Calculated properties

ordered Sr0.5Ca0.5Ga4 in Cmmm, #65 was studied in PET-OMAD-S (machine-learned potential), where its formation enthalpy equals -0.4 eV per atom.